Simulation summary

We ran r²SCAN on the (131) surface of KHo2CuSe4 (Cmcm) and found that its surface formation energy is 0.6 J/m^2. When the (112) face of GaNi₂Li (I4/mmm, no. 139) (spin polarisation off) is calculated with r²SCAN, the surface formation energy is 1.4 J/m^2. When the (111) face of NbCa₂O₄ (Pbam, no. 55) is calculated with r2SCAN+rVV10, the surface formation energy is 1.1 J/m^2. We ran r2SCAN+rVV10 on the (101) surface of Cu2PdTe6 (P21/c) and found that its surface formation energy is 0.4 J/m^2. When the (112̄1) face of Fe2P-type Pd₂Ge is calculated with RPBE, the surface formation energy is 0.9 J/m^2. We ran r²SCAN on the (11-20) surface of HoInO3 (P63cm) and found that its surface formation energy is 1.0 J/m^2. When the (11-5) surface of RbSbF5 (P1) is calculated with r2SCAN+rVV10 (remark: perhaps lowered by a distortion), the surface formation energy is 0.2 J/m^2. When the (102) face of Hg₂AgBS₄ (I4̄, no. 82) is calculated with r2SCAN+rVV10 (remark: perhaps lowered by a distortion), the surface formation energy is 0.4 J/m^2. We ran r²SCAN on the (331̄) face of Be₂MgTe₃ (Cc, no. 9) and found that its surface formation energy is 0.4 J/m^2. When the (101̄1) face of HoLiGe (P6̄2m, no. 189) is calculated with r²SCAN, the surface formation energy is 1.3 J/m^2. We ran r²SCAN on the (101) face of chalcopyrite CdSiAs₂ (I4̄2d, no. 122) and found that its surface formation energy is 0.8 J/m^2. We ran r²SCAN on the (023) face of ordered Cd₀.₁₂₅Zn₀.₈₇₅O (Cm, no. 8) and found that its surface formation energy is 1.1 J/m^2. We ran r2SCAN+rVV10 on the (111) surface of GeTe2 (I4/mcm) (remark: perhaps lowered by a distortion) and found that its surface formation energy is 0.2 J/m^2. We ran r2SCAN+rVV10 on the (201̄) face of Hf₃Cu₂Tl₂Se₈ (C2/m, no. 12) and found that its surface formation energy is 0.3 J/m^2. When the (001) face of monoclinic Al₂Lu₄O₉ is calculated with r²SCAN, the surface formation energy is 1.3 J/m^2. We ran r²SCAN on the (114) surface of Cu2GaBO4 (I-4) and found that its surface formation energy is 0.8 J/m^2. When the (111) face of Mo₆WNb₃ (P2₁/m, no. 11) is calculated with r²SCAN, the surface formation energy is 3.2 J/m^2. When the (202̄1) face of WC-type VN (P6̄m2, no. 187) is calculated with r²SCAN, the surface formation energy is 3.2 J/m^2. When the (011̄2) face of NbTi₇Zn₈F₄₈ (R3̄, no. 148) is calculated with r²SCAN, the surface formation energy is 0.3 J/m^2. We ran r²SCAN on the (210) face of ScB₁₂ (Fm3̄m, no. 225) and found that its surface formation energy is 2.8 J/m^2. We ran r2SCAN+rVV10 on the (101) face of Mg₂Rb₃Br₇ (I4/mmm, no. 139) and found that its surface formation energy is 0.3 J/m^2. When the (010) face of Bi₅InZn₂ (Cm, no. 8) is calculated with RPBE (remark: perhaps lowered by a distortion), the surface formation energy is 0.1 J/m^2. We ran r²SCAN on the (011̄2) face of Ti₂ScN₂ (P3̄m1, no. 164) and found that its surface formation energy is 1.5 J/m^2. We ran LDA on the (100) face of Ir₂La₂Si (C2/c, no. 15) and found that its surface formation energy is 1.3 J/m^2.